DFT results

We ran DFT-PBEsol on CaMnF₆ [Fm3̄m, No. 225] and found that its largest local magnetic moment (spin contribution) is 2.667 μ_B.

We ran DFT-HSE06 on the (100) face of CoIn₂ [Fddd, No. 70] (7.7-Å-thick slab) and found that its calculated E_g is 0.00 eV.

When MoP2 [Cmc21] is calculated with DFT-HSE06, the DOS within ~0.2 eV of E_F is 0.119 states/eV per atom.

When the (101̄0) face of Mn₂Ga₂Sn [P3̄m1, No. 164] (3.8-Å-thick slab) is calculated with DFT-PBEsol, the surface energy γ is 1.56 J/m2.

We ran DFT-HSE06 on the (112̄0) face of In₂Al₂NP₃ [P3m1, No. 156] (7.7-Å-thick slab) and found that its calculated E_g is 1.93 eV.

We ran TM on the (110) surface of CaY2Pd [P4/mmm] (10.0 Å film) (remark: doubtful) and found that its DOS within ~0.2 eV of E_F is 1.034 states/eV per atom.

When KAgO2 [Cmcm] is calculated with DFT-PBEsol, the E_form is -0.76 eV/atom.

When Cd substituting for Ca in rock-salt CaO [Fm-3m] (1 in 16) is calculated with SevenNet-0 (machine-learned potential), the substitution energy is 3.69 eV.